First-principles data

crystal; space group; system; method; remark; result
rhombohedral HfZrCu₆; R3̄; (112̄0) facet, 11.1 Å thick layer; HSE06 hybrid DFT; -; average DOS within approximately ±0.2 eV of the Fermi level 0.338 states/eV per atom
orthorhombic WMo₃C₄; Pmn2₁; (1 0 0) facet, 4.3 Å thick layer; r2SCAN meta-GGA; -; average DOS within approximately ±0.2 eV of the Fermi level 0.607 states/eV per atom
tetragonal V₂Pt; I4/mmm; (1 1 0) facet, 9.3 Å thick layer; r2SCAN meta-GGA; -; average DOS within approximately ±0.2 eV of the Fermi level 1.226 states/eV per atom
La₃RhSe₂; -; (001)-oriented film, film thickness ~9 Å, plane indexed on the ordered lattice, Te replacing the outermost Se atoms; WC; -; average DOS within approximately ±0.2 eV of the Fermi level 0.968 states/eV per atom
Th₂Ge; -; (101)-oriented film, approx. thickness 12 Å, Ga instead of the outermost Ge; DFT (PBEsol); -; average DOS within approximately ±0.2 eV of the Fermi level 1.106 states/eV per atom
Sc3Ru3BP2; P-62m; -; r²SCAN+SOC; -; average DOS within approximately ±0.2 eV of the Fermi level 0.207 states/eV per atom
monoclinic La₆Te₃SeS₂; C2/m; (0 1 0) facet, 12.9 Å thick layer; DFT (PBEsol); -; average DOS within approximately ±0.2 eV of the Fermi level 0.557 states/eV per atom
rhombohedral NiI₃; R3̄; ultrathin sheet, 1 layer thick; DFT-LDA; doubtful: the cells may differ in a second way, such as a distortion that only some of them made, so their differences needn't come from the stated change; average DOS within approximately ±0.2 eV of the Fermi level 0.995 states/eV per atom
monoclinic Fe₃Si₄; C2/m; (0 1 0) facet, 3.6 Å thick layer; r2SCAN meta-GGA; -; "average DOS within approximately ±0.2 eV of the Fermi level 0.517 states/eV per atom; degree of spin polarisation around EF -25.04 %; largest single-site spin moment (m_max) 2.667 μB"
Pd₂AuBi; -; (110)-oriented film, approx. thickness 9 Å, Pt instead of the outermost Au; MS-PBEl; doubtful; average DOS within approximately ±0.2 eV of the Fermi level 0.469 states/eV per atom
tetragonal WRh; P4/mmm; -; MS-PBEl; -; "average DOS within approximately ±0.2 eV of the Fermi level 0.468 states/eV per atom; mean Fermi speed 7.440 10⁵ m/s"
CaLaCo4Ge4; P4/mmm; -; r²SCAN-L; -; average DOS within approximately ±0.2 eV of the Fermi level 0.696 states/eV per atom
tetragonal Ti₅AuIn₄; P4/mmm; (1 0 1) facet, 11.7 Å thick layer; DFT-LDA; -; average DOS within approximately ±0.2 eV of the Fermi level 1.050 states/eV per atom
hexagonal Y₃IrNi₂Al₃; P6̄2m; (101̄0) facet, 12.1 Å thick layer; DFT (PBEsol); -; average DOS within approximately ±0.2 eV of the Fermi level 0.843 states/eV per atom
Sc4Ir2Si; R-3m; (10-11) surface, 15.4 Å film; v2-sregTM; -; average DOS within approximately ±0.2 eV of the Fermi level 0.643 states/eV per atom
tetragonal YRh₂B₂C; I4/mmm; (1 0 0) facet, 9.4 Å thick layer; HSE06 hybrid DFT; -; average DOS within approximately ±0.2 eV of the Fermi level 0.192 states/eV per atom
trigonal Ni₂Ag₂In₅Bi; P3m1; -; DFT (PBEsol); -; "average DOS within approximately ±0.2 eV of the Fermi level 0.472 states/eV per atom; modulus of rigidity (Hill average) 15.49 GPa; polycrystalline Young's modulus (Hill) 43.40 GPa; c11 109.5 GPa; c12 74.02 GPa; c13 57.02 GPa"
orthorhombic Ru₃Ga₂Al; Cmmm; (0 1 0) facet, 6.3 Å thick layer; TM; -; average DOS within approximately ±0.2 eV of the Fermi level 0.996 states/eV per atom
tetragonal Rb₂TcCl₂Br₄; I4/mmm; -; DFT-LDA; -; average DOS within approximately ±0.2 eV of the Fermi level 1.085 states/eV per atom
ScNiAl₂; -; (001)-oriented film, approx. thickness 13 Å, Zn instead of the outermost Al; HISS; doubtful: the average over energy may be far from the value at the Fermi level itself, and can even change the other way; average DOS within approximately ±0.2 eV of the Fermi level 0.426 states/eV per atom
trigonal SrMgZn₂Ge₂; P3̄m1; (112̄0) facet, 10.7 Å thick layer; r²SCAN+SOC; -; average DOS within approximately ±0.2 eV of the Fermi level 0.104 states/eV per atom
PdAuNiSn2; P3m1; (11-20) surface, 4.4 Å film; DFT (PBEsol); -; average DOS within approximately ±0.2 eV of the Fermi level 0.578 states/eV per atom
rhombohedral BaLa₂Pt; R3̄m; (112̄0) facet, 4.2 Å thick layer; HISS; -; average DOS within approximately ±0.2 eV of the Fermi level 1.225 states/eV per atom
V4AgGaC2; P-6m2; (11-20) surface, 4.3 Å film; r2SCAN meta-GGA; -; average DOS within approximately ±0.2 eV of the Fermi level 0.566 states/eV per atom
Ti4TaRu3Cu2; R3m; (11-20) surface, 6.5 Å film; r2SCAN meta-GGA; -; average DOS within approximately ±0.2 eV of the Fermi level 0.840 states/eV per atom
W2RuNi; -; (100) film, about 8 Å thick ({110} on the underlying tetragonal axes), with Co for the outermost Ni; vdW-DF3-opt2; -; average DOS within approximately ±0.2 eV of the Fermi level 1.116 states/eV per atom
trigonal SrSn₂Ge₂; P3̄m1; (101̄1) facet, 10.6 Å thick layer; HSE12s+SOC; doubtful; average DOS within approximately ±0.2 eV of the Fermi level 0.350 states/eV per atom
monoclinic Y₆AsSe₅; C2/m; (0 1 0) facet, 18.1 Å thick layer; GAM; -; average DOS within approximately ±0.2 eV of the Fermi level 0.513 states/eV per atom
orthorhombic LuPd₂Si; Pnma; (1 0 0) facet, 7.1 Å thick layer; r2SCAN meta-GGA; -; average DOS within approximately ±0.2 eV of the Fermi level 0.722 states/eV per atom
tetragonal YScAs; P4/nmm; -; DFT-LDA; -; average DOS within approximately ±0.2 eV of the Fermi level 0.798 states/eV per atom
PtNi3; I4/mmm; (100) surface, 7.2 Å film; optB88-vdW; -; "average DOS within approximately ±0.2 eV of the Fermi level 1.730 states/eV per atom; degree of spin polarisation around EF -70.16 %; largest single-site spin moment (m_max) 0.723 μB"
hexagonal MoNi₅; P6̄2m; (101̄0) facet, 7.5 Å thick layer; DFT-LDA; -; average DOS within approximately ±0.2 eV of the Fermi level 1.202 states/eV per atom